[r2SCAN+rVV10] zinc indium selenide Zn2In2Se5 in P63/mmc: energy of formation = -0.7 eV/atom
[DFT (PBEsol)] zinc gallium sulfide ZnGa2S4 in Fd-3m: energy of formation = -0.7 eV/atom
[r2SCAN+U] MnPoO3 in Pnma: energy of formation = -1.5 eV/atom
[r2SCAN meta-GGA] cobalt germanide CoGe7 in P4/mmm: energy of formation = 0.3 eV/atom